crystal & symmetry & method & result \\
\hline
ScMo & P4/nmm & r2SCAN & distance between nearest molybdenum atoms 2.67 Å; nearest-neighbour bond length d(Sc–Mo) 2.88 Å \\
Ag3US4 & P2/c & r2SCAN & nearest-neighbour bond length d(U–S) 2.58 Å; nearest-neighbour bond length d(Ag–S) 2.64 Å \\
Sc2PoS2 & Immm & r2SCAN+rVV10 & nearest-neighbour bond length d(Sc–S) 2.56 Å; nearest-neighbour bond length d(Sc–Po) 2.97 Å \\
KNbMoO$_{6}$ & P3, trigonal & r2SCAN & nearest-neighbour bond length d(Mo–O) 1.81 Å; nearest-neighbour bond length d(Nb–O) 1.87 Å; nearest-neighbour bond length d(K–O) 2.74 Å \\
K9Fe2O7 & P213 & r2SCAN+U & nearest-neighbour bond length d(Fe–O) 1.88 Å; nearest-neighbour bond length d(K–O) 2.63 Å \\
HgC$_{2}$NH$_{2}$I$_{2}$ & P$\bar{1}$, triclinic & r2SCAN+rVV10 & nearest-neighbour bond length d(C–H) 1.08 Å; nearest-neighbour bond length d(C–N) 1.33 Å; nearest-neighbour bond length d(Hg–N) 2.53 Å; nearest-neighbour bond length d(Hg–I) 2.64 Å \\
RbCdBe2F8 & C2/m & r2SCAN & nearest-neighbour bond length d(Be–F) 1.52 Å; nearest-neighbour bond length d(Cd–F) 2.25 Å; nearest-neighbour bond length d(Rb–F) 2.99 Å \\
(NH$_{4}$)$_{2}$Cd$_{3}$(SO$_{4}$)$_{3}$(OH)$_{2}$·2H$_{2}$O & Cmc2$_{1}$, orthorhombic & r2SCAN+rVV10 & nearest-neighbour bond length d(H–O) 0.97 Å; nearest-neighbour bond length d(N–H) 1.02 Å; nearest-neighbour bond length d(S–O) 1.47 Å; nearest-neighbour bond length d(Cd–O) 2.24 Å \\
AuSn2Se4 & Cc & r2SCAN+rVV10 & nearest-neighbour bond length d(Au–Se) 2.44 Å; nearest-neighbour bond length d(Sn–Se) 2.75 Å \\
Mg3Cd2O4(OH)2 & P-3m1 & r2SCAN+rVV10 & nearest-neighbour bond length d(O–H) 0.96 Å; nearest-neighbour bond length d(Mg–O) 2.08 Å; nearest-neighbour bond length d(Cd–O) 2.33 Å \\
BaUNpS$_{6}$ & P$\bar{3}$1c, trigonal & r2SCAN+rVV10 & nearest-neighbour bond length d(U–S) 2.55 Å; nearest-neighbour bond length d(Np–S) 2.67 Å; nearest-neighbour bond length d(Ba–S) 3.16 Å \\
Rb$_{4}$OICl & Cmcm, orthorhombic & r2SCAN+rVV10 & nearest-neighbour bond length d(Rb–O) 2.65 Å; nearest-neighbour bond length d(Rb–Cl) 3.55 Å; nearest-neighbour bond length d(Rb–I) 3.56 Å \\
beta-La$_{2}$WO$_{6}$ & - & r2SCAN & nearest-neighbour bond length d(W–O) 1.78 Å; nearest-neighbour bond length d(La–O) 2.32 Å \\
CaSc$_{2}$Pt$_{3}$ & P4/mmm, tetragonal & r2SCAN & nearest-neighbour bond length d(Sc–Pt) 2.76 Å; nearest-neighbour bond length d(Ca–Pt) 3.11 Å \\
double perovskite La$_{2}$CuRhO$_{6}$ & - & r2SCAN & nearest-neighbour bond length d(Cu–O) 2.01 Å; nearest-neighbour bond length d(Rh–O) 2.02 Å; nearest-neighbour bond length d(La–O) 2.39 Å \\
BaCuTe$_{2}$ & I$\bar{4}$m2, tetragonal & r2SCAN+rVV10 & nearest-neighbour bond length d(Cu–Te) 2.57 Å; nearest-neighbour bond length d(Ba–Te) 3.60 Å \\
CoTi$_{3}$S$_{6}$ & P6$_{3}$22, hexagonal & r2SCAN & nearest-neighbour bond length d(Co–S) 2.39 Å; nearest-neighbour bond length d(Ti–S) 2.44 Å \\
Sc$_{3}$Pd$_{2}$Ag & P4/mmm, tetragonal & r2SCAN & nearest-neighbour bond length d(Sc–Pd) 2.85 Å; nearest-neighbour bond length d(Sc–Ag) 2.96 Å \\
InSn$_{5}$ & Cmmm, orthorhombic & r2SCAN & nearest-neighbour bond length d(In–Sn) 3.24 Å; distance between nearest tin atoms 3.24 Å \\
Ti$_{3}$NbSe$_{8}$ & R$\bar{3}$m, rhombohedral & r2SCAN+rVV10 & nearest-neighbour bond length d(Ti–Se) 2.55 Å; nearest-neighbour bond length d(Nb–Se) 2.59 Å \\
La$_{3}$RuZn & P$\bar{1}$, triclinic & r2SCAN & distance between nearest zinc atoms 2.66 Å; nearest-neighbour bond length d(La–Ru) 2.72 Å \\
V$_{3}$W$_{13}$ & Amm2, orthorhombic & r2SCAN & nearest-neighbour bond length d(V–W) 2.69 Å \\
ZrTa$_{3}$Fe$_{8}$ & R3m, rhombohedral & r2SCAN & distance between nearest iron atoms 2.43 Å; nearest-neighbour bond length d(Ta–Fe) 2.80 Å; nearest-neighbour bond length d(Zr–Fe) 2.87 Å \\
CsNaAu2 & Pnma & r2SCAN & distance between nearest gold atoms 2.85 Å; nearest-neighbour bond length d(Na–Au) 2.99 Å; nearest-neighbour bond length d(Cs–Au) 3.58 Å \\